Simulation summary

HfP$_{2}$S$_{6}$ in Fdd2, #43; DFT-r2SCAN; crystallographic density D$_{x}$: 2.88 g cm⁻³; E$_{hull}$ (compound itself excluded from the hull): -49 meV atom⁻¹; cohesive energy: 4.23 eV/atom
O$_{6}$ReSr$_{2}$Zn in I4/m, #87; DFT-PBE; crystallographic density D$_{x}$: 6.81 g cm⁻³; E$_{hull}$ (compound itself excluded from the hull): 39 meV atom⁻¹; cohesive energy: 5.25 eV/atom; N(E$_{F}$): 0.47 per eV per atom
SbZr in P6$_{3}$/mmc, #194; DFT-r2SCAN; crystallographic density D$_{x}$: 6.92 g cm⁻³; cohesive energy: 4.91 eV/atom; N(E$_{F}$): 0.65 per eV per atom
BaMn2O4 in Ama2; r²SCAN+U+rVV10; crystallographic density D$_{x}$: 5.70 g cm⁻³
CdSe$_{4}$SnTl$_{2}$ in P4/nbm, #125; r²SCAN+rVV10; crystallographic density D$_{x}$: 7.13 g cm⁻³; E$_{hull}$ (compound itself excluded from the hull): 11 meV atom⁻¹; cohesive energy: 3.09 eV/atom [experimental value: CdSe4SnTl2 (α, tetragonal, I-42m): density = 7.144 g/cm³ (from X-ray lattice parameters)]
Au$_{2}$O in Pn$\bar{3}$m, #224; DFT-r2SCAN; crystallographic density D$_{x}$: 12.88 g cm⁻³; cohesive energy: 3.17 eV/atom
Au$_{2}$Ca in I4/mmm, #139, no spin; DFT-r2SCAN; crystallographic density D$_{x}$: 11.24 g cm⁻³; cohesive energy: 3.68 eV/atom; N(E$_{F}$): 0.35 per eV per atom
CsLiO$_{4}$S in P6$_{3}$, #173; DFT-r2SCAN; crystallographic density D$_{x}$: 3.42 g cm⁻³; E$_{hull}$ (compound itself excluded from the hull): 10 meV atom⁻¹; cohesive energy: 4.42 eV/atom